First-principles data

With GGA-PBE, we obtain for Mo7WN8 in P2/m (biaxial ε∥ = +1%, (100) plane) a longest distance from Mo to its first shell of neighbours of 2.205 Å and a strain normal to the (100) plane of -0.697 %. With r2SCAN+D3(BJ), we obtain for ReMo3S4Se4 in Pm (biaxial ε∥ = +1.2%, (001) plane) a longest distance from Mo to its first shell of neighbours of 2.575 Å and a strain normal to the (001) plane of -0.689 %. With r²SCAN, we obtain for Mo2WN3 in Cmc2_1 (biaxial ε∥ = -0.75%, (001) plane) a longest distance from Mo to its first shell of neighbours of 2.192 Å and a strain normal to the (001) plane of 0.468 %. With GGA-PBE, we obtain for MoWN2 in Pmma (biaxial ε∥ = +1.2%, (010) plane) a longest distance from Mo to its first shell of neighbours of 2.220 Å and a strain normal to the (010) plane of -0.855 %. Calculations on MoWNb2 in Cmm2 (uniaxial strain ∥ [100]: -0.8%) with GGA-PBE yield a longest distance from Mo to its first shell of neighbours of 3.234 Å and a mean transverse strain of 0.250 %. Calculations on MoW4N5 in Amm2 with GGA-PBE yield a longest distance from Mo to its first shell of neighbours of 2.238 Å. Calculations on WMoTe4 in P21/m (-1.6% biaxial strain in the (001) plane) with PBE+D3(BJ) yield a longest distance from Mo to its first shell of neighbours of 2.826 Å and a strain normal to the (001) plane of 2.787 %. With r²SCAN, we obtain for TiMo3N4 in P2/m (+1.6% biaxial strain in the (001) plane) a longest distance from Mo to its first shell of neighbours of 2.209 Å and a strain normal to the (001) plane of -0.780 %. With r²SCAN, we obtain for MoWO6 in Imma (biaxial ε∥ = -0.5%, (100) plane) a longest distance from Mo to its first shell of neighbours of 1.893 Å and a strain normal to the (100) plane of 0.065 %. With GGA-PBEsol, we obtain for Pt8MoHf in P-1 (uniaxial strain ∥ [001]: -1.2%) a longest distance from Mo to its first shell of neighbours of 2.807 Å and a mean transverse strain of 0.405 %. Calculations on MoNbGe2Si2 in Pm (biaxial ε∥ = -0.75%, (001) plane) with r²SCAN yield a longest distance from Mo to its first shell of neighbours of 2.773 Å and a strain normal to the (001) plane of 0.337 %. With GGA-PBE, we obtain for MoW2Si6 in C222 a longest distance from Mo to its first shell of neighbours of 2.696 Å. Calculations on WMoS4 in Pm (+0.75% biaxial strain in the (001) plane) with PBE+D3(BJ) yield a longest distance from Mo to its first shell of neighbours of 2.413 Å and a strain normal to the (001) plane of -0.371 %. With GGA-PBE, we obtain for CrMo2TiB4 in Amm2 a longest distance from Mo to its first shell of neighbours of 2.413 Å. Calculations on Mo3WTe8 in Pmm2 (biaxial ε∥ = -0.8%, (010) plane) with rev-vdW-DF2 yield a longest distance from Mo to its first shell of neighbours of 2.729 Å and a strain normal to the (010) plane of 0.404 %. With GGA-PBEsol, we obtain for Bi4CrMo in C2 (uniaxial strain ∥ [001]: +3%) a longest distance from Mo to its first shell of neighbours of 2.842 Å and a mean transverse strain of -0.856 %.